Compound  System  Functional  Remark  Result
HBr on amorphous SiO₂ bearing 4.1 nm⁻² F  molecular adsorbate, areal density 0.69 nm⁻²  ωB97M-V//r2SCAN+rVV10  not checked against measurements; one small patch, and a learned potential made the glass; the surface is metastable, as it has a lower form  energy of adsorption, negative when adsorption is favorable -0.30 eV
gas-phase ion-pair formation e⁻ + Mo(NtBu)F2 → MoF2⁻ + NtBu⁺ (rearranged) + e⁻  -  B2GP-PLYP-D3(BJ)//ωB97X-D3(BJ)  not checked against measurements; a ground state's spin is unsure  thermodynamic energy threshold E_thr at 0 K 9.81 eV
adsorbed CCCHCHCCO on Mo(111)  -  rev-vdW-DF2  this method missed its lab check  ΔE_form with CH₄, H₂O and H₂ gases as the energy reference 4.41 eV
reaction MoCp2* + H* → Mo(Cp)* + CpH* on Mo/Si-terminated tetragonal MoSi2(110)  -  rev-vdW-DF2  this method puts whole depositions too far uphill  surface reaction energy ΔE, each adsorbate in its own cell -0.34 eV
Al(N(CH₃)₂)(CH₃)* decomposition to Al(N(CH₃)₂)* and CH₃* on aluminum-terminated Al₃Ti(110)  -  RPBE//rev-vdW-DF2  this method puts whole depositions too far uphill  surface reaction energy ΔE, each adsorbate in its own cell 0.91 eV
boron incorporated interstitially at the coincidence phase boundary between (111)-oriented Al₃Sc and N-terminated, (111)-oriented TiN  1 solute per 0.87 nm², 1:4 surface unit cell match, twist angle 0°, TiN strain -3.4% and -3.4%  RPBE  the same calculation in r2SCAN missed its lab check; an idealized interface, with no sites tried inside the TiN; the conductor would break within itself first  solute-induced change in the work of separation per solute atom in the Rice-Wang model, solute on the Al₃Sc side after fracture (negative = embrittling) -0.92 eV
reaction Hf(Cp)* + H* → Hf* + CpH* on Si-terminated HfSi(210) (axes b < c < a)  -  r2SCAN+rVV10//rev-vdW-DF2  this method puts whole depositions too far uphill  surface reaction energy ΔE, each adsorbate in its own cell 2.48 eV
RuAl(110) (clean surface)  Cl atom (bonded to Si, and to Ru of the surface; one of 2 alike) of intact adsorbed SiCl4, 1.00 nm⁻² coverage  r2SCAN+rVV10  at best metastable, as a reacted form is lower  bonded Cl–Si distance 2.05 Å; Cl–Ru bond length to the surface 2.61 Å; height h above the top non-H atom of the adsorbate-free slab 2.7 Å
MgO (magnesium monoxide)  C dopant on an O site (CO), charge +2, spin 1, about C2v symmetry, nucleus: Mg with 6 O at 2.02 to 2.38 Å, 3.18 Å from the atom with the most spin, mean of 2 alike  HSE06  this charge is never the stable one  e²qQ/h for ²⁵Mg 7.03 MHz; η 0.19; spin-up minus spin-down electron count in the atom's Voronoi cell 0.007 electrons; local s-channel spin population (PAW-sphere projection) 0.001 electrons; spin-up minus spin-down p occupation in the atom's PAW sphere 0.001 electrons
F on O's site in amorphous In-Zn oxide (In:Zn = 1:5)  at an O site originally bonded to Zn at 1.98 Å, Zn at 2.01 Å, In at 2.16 Å, In at 2.23 Å, Fermi level at the conduction band minimum, against ½F2 and ½O2  HISS  a learned potential made the glass; not checked against measurements; one site in one model  defect formation energy E^f[X^q] for q = +1 -0.69 eV
gas-phase dissociative ionization e⁻ + BMe(OH2) → BMe⁺ + H2O + 2 e⁻  -  ωB97M-V//ωB97X-D3(BJ)  not checked against measurements  thermodynamic energy threshold E_thr at 0 K 8.97 eV
process GeF₂Br(g) + e⁻ → GeF₂(g) + Br⁺(g) + 2e⁻  -  r2SCAN-D4//ωB97X-D3(BJ)  not checked against measurements  thermodynamic energy threshold E_thr at 0 K 13.17 eV
InP (indium monophosphide)  Cd-O pair (CdIn–OP), charge 0, C3v symmetry, atom: the defect's O, with 3 In as neighbours  r²SCAN  the structure may be metastable in r2SCAN  Einstein wavenumber ν̃_E in the stiffest direction with the remaining atoms held fixed 377 cm-1; Einstein-oscillator wavenumber ν̃_E for one atom vibrating along its second-stiffest axis in an otherwise rigid lattice 376 cm-1; single-atom vibrational frequency in the softest direction with all other atoms frozen 217 cm-1
the gas-phase reaction W(CO)5(PEt3) → W(CO)4(PEt3) + CO  -  a collision-limit estimate on PBE0-D3(BJ)  not checked against measurements  log10 of the upper limit to the high-pressure-limit rate constant (s⁻¹) at 200 °C -3.7; log10 of the upper limit to the high-pressure-limit rate constant (s⁻¹) at 300 °C 0.1; log10 of the upper limit to the high-pressure-limit rate constant (s⁻¹) at 400 °C 2.8
gas-phase dissociative ionization e⁻ + CuMe2 → CuMe⁺ + CH3 + 2 e⁻  -  CCSD(T)//ωB97X-D3(BJ)  not checked against measurements  thermodynamic energy threshold E_thr at 0 K 9.75 eV
Ag (metallic silver)  substitutional Rh atom (RhAg)  PBEsol  this method missed its lab check  V_rel -3.8 Å^3; rate of change of formation energy with (111) in-plane biaxial tensile strain 32 meV/%; strain coefficient of the formation energy for uniaxial stress along [100], tension positive 4 meV/%